Computed values

Crystal & Symmetry & Method & Result \\
\hline
cobalt tantalum sulfide (CoTa₂S₆) & C2/m, #12 & r²SCAN+rVV10 & elastic stiffness C11 39.6 GPa; elastic stiffness C12 11.1 GPa; elastic stiffness C13 19.1 GPa; elastic stiffness C22 214 GPa; elastic stiffness C23 29.8 GPa; elastic stiffness C33 183 GPa \\
thorium plutonium bromide (ThPuBr₅) & P2₁/m, #11 & r²SCAN+rVV10 & calculated energy band gap 0.0 eV \\